Calculated properties

r2SCAN ΔSCF on r2SCAN+rVV10 geometries run on fully NH-covered TiN(111), with NH on the N sites that continue the bulk lattice, surface Ti atom (bonded to 3 N, and to O and C of the adsorbate; 0.8 Å above the adsorbate-free surface's top heavy atom) beside intact adsorbed hexafluoroacetylacetone (enol), coverage 1.08 per nm² (remark: its lab check passed, but had no case like this; an idealized termination; a bond of the surface opens) finished: core-level Ti 2p3/2 binding-energy shift (relative to the substrate's own line) = 0.65 eV, initial-state part of the Ti 2p3/2 shift (relative to the substrate's own line) = -0.27 eV, final-state (screening) part of the Ti 2p3/2 shift (relative to the substrate's own line) = 0.92 eV
LDA on r2SCAN+rVV10 geometries run on slab model of the orthorhombic Pca21 Hf0.5Zr0.5O2 (100) surface (free-standing, 6 cation layers), polar axis c, Hf and Zr in alternate planes, 1×2 cell, bare, doped with 1 Ca for Hf and 1 O vacancy per 51 Å² cell, dopants in the outermost cation layer at the face with the lower vacuum level before doping (remark: the same calculation in r2SCAN+rVV10 missed its lab check; the doped film is only metastable with the dopants in the middle; includes a rearrangement of a face with the dopants in the middle) finished: segregation energy from the film's middle (negative if favorable) = -1.532 eV per Ca
PBEsol on HSE06 geometries run on rutile tin dioxide [No. 136], Os_Sn, charge +1, spin 3/2, about D2h symmetry, nucleus: O with 1 Os at 1.96 Å and 2 Sn at 2.11 to 2.13 Å, 1.96 Å from the atom with the most spin, mean of 4 alike finished: isotropic ¹⁷O hyperfine coupling a = -1.93 MHz, axial ¹⁷O hyperfine coupling b (A∥ = a + 2b) = -4.86 MHz, quadrupole coupling eQVzz/h of ¹⁷O = 5.80 MHz, net spin on the atom (in its Voronoi cell) = 0.153 electrons
LC-ωPBE-D3(BJ)/SMD//B3LYP-D4 run on aqueous-phase reaction of OH⁻/N(CH3)4⁺ with the low-k OSG model cluster Si(CH3)2(OH)–OSiH3 that breaks the Si–O bond, 3 further explicit waters, etchant at 1 mol/L, its parts already together, associative path (remark: this method missed its lab check; the change with temperature is unreliable) finished: log10 of the Eyring rate per bond in s⁻¹ (80 °C, 1 mol/L of preassociated etchant) = 2.4